Computed values

W2TeO9 (#65) (-3.6% uniaxial strain along [100]) was studied in PET-OMat-S (machine-learned potential), where its mean atomic volume equals 15.0 A^3/atom. Li3Ag (#194) was studied in PBE+D3(BJ), where its incompressibility equals 31 GPa. ordered HgS0.75Se0.25 (#156) was studied in DFT (r2SCAN) (remark: doubtful), where its E_form equals -0.20 eV/atom. Within GFN1-xTB (tight binding), ordered W0.5Mo0.5S0.75Se1.25 (#156) is found to have a mean atomic volume of 18.4 A^3/atom.